At the r2SCAN level, Zn replacing Al in rhombohedral Al1 O6 Pb2 Ta1 (R-3) (substitution level 1/4) shows a substitution energy of 6.2 eV. At the r2SCAN level, GdTlSe2 (R-3m) shows a net spin moment of 1.8 μ_B/atom. At the MACE-MPA-0 (machine-learned potential) level, tetragonal Co2 Cu2 Ni1 (I4mm) shows an elastic tensor component C44 of 112.8 GPa, a Hill-averaged Poisson ratio of 0.302, a polycrystalline longitudinal elastic wave velocity vl of 5.608 km s⁻¹, a polycrystalline transverse sound velocity of 2.988 km s⁻¹ and an elastic Debye temperature θD of 441.8 K. At the MACE-MPA-0 (machine-learned potential) level, cubic Li1 Nb3 O12 Sr4 (Im-3m) shows a mean atomic volume of 14 Å³/atom. According to r2SCAN, the (100) surface of SrRh2Ga2 (P4/nmm) (6.5 Å film) has an E_surf of 1.2 J/m^2. At the LDA level, a neutral C vacancy (site 2 of 2) in Si2CGe (Pmc21) (32-atom cell, from the pure elements) (remark: doubtful: it includes the strain energy of another functional's geometry) shows a formation energy E_f of 0.6 eV. At the HISS level, a (110) slab of Cu8 Sb1 (around 11 angstroms thick, outermost copper swapped out for manganese) shows a calculated bandgap of 0.0 eV. According to r2SCAN, Sr replacing K in monoclinic K1 La1 S4 Si1 (P21) (substitution level 1/4) has a substitution energy of 0.1 eV.